formula, space group, case, functional, remark, E_f [eV]
indium gallium arsenide (In₃Ga₄As₇), "R3, no. 146", "neutral As-on-In antisite defect (As_In), 28-atom cell, chemical potentials of the pure elements", HSE06 hybrid DFT, doubtful: it includes the strain energy of another functional's geometry, 2.2